Calculated properties

TiV3 [Cmcm, no. 63] was studied in PET-OMat-S (machine-learned potential), where its ΔE_f equals 0.06 eV per atom.

Within DFT (r2SCAN), GeSi4C5 [I-4] is found to have a calculated density of 3.828 g/cm³, an average nearest-neighbour interatomic distance of 1.893 Å, a length of lattice vector a of 6.952 Å, a lattice constant c of 4.399 Å and a ⟨d⟩ from the Ge site to its 4 NNs of 1.974 Å.

Within hybrid DFT (HSE06), WC-type zirconium monosulfide (-2% biaxial strain parallel to (10-10)) is found to have an energy difference ΔE with respect to the unstrained lattice of 13.25 meV per atom and an average of the two in-plane principal stresses (tension taken as positive) of -6.241 GPa.

ScRuGe [P-62m, no. 189] was studied in DFT-PBEsol, where its room-temperature resistivity equals 68.5 μΩ cm.